1. cubic Sc4P3Se [Pm-3m]: r2SCAN density of states within about 0.2 eV of the Fermi energy 0.202 states/eV per atom, G_Hill 70.15 GPa, isotropic Young's modulus in the Voigt–Reuss–Hill (VRH) scheme 171.1 GPa, elastic stiffness c11 227.1 GPa, elastic stiffness c12 38.69 GPa, elastic stiffness c44 57.50 GPa
2. NaZr2AsTe2 [R-3m]: BLYP density of states within about 0.2 eV of the Fermi energy 0.335 states/eV per atom
3. orthorhombic PtMo2W [Ama2], constrained to the TiMo2Pt lattice: HSE06 density of states within about 0.2 eV of the Fermi energy 0.697 states/eV per atom
4. tetragonal RhTa5 [P4/mmm], biaxially strained by -1% in the (001) plane: SCAN+rVV10 density of states within about 0.2 eV of the Fermi energy 0.750 states/eV per atom, strain energy per atom 3.462 meV/atom, average in-plane normal stress (+ tensile, − compressive) -3.195 GPa